Task: estimate the HSE03 result for RbCu₃SSe [P3m1, #156] (fixed CsCu₃SSe cell).
Answer: calculated bandgap energy 2.63 eV

Q: What does PBEsol give for MgBiO₃ [R3̄, #148]?
A: The calculated bandgap energy is 0.77 eV.

Task: estimate the SCAN result for InGa₂Al₃Sb₆ [Pmm2, #25].
Answer: calculated bandgap energy 0.49 eV

Task: estimate the HSE06 result for otavite (cadmium carbonate) (under 1.5 GPa).
Answer: calculated bandgap energy 4.54 eV

Q: What does r2SCAN+rVV10 give for TaNi₆Cd [P4/mmm, #123]?
A: The calculated bandgap energy is 0.00 eV.

Q: What does HSE06 give for KBe₄As₃ [P4/mmm, #123]?
A: The calculated bandgap energy is 1.04 eV.

Task: estimate the HSE06 result for ZrNbGa [I4/mmm].
Answer: calculated bandgap energy 0.00 eV

Task: estimate the GW (G0W0 from r2SCAN) result for NaLiAu2F8 [C2/m] (+3.6% biaxial strain in the (001) plane, other dimensions held).
Answer: calculated bandgap energy 6.80 eV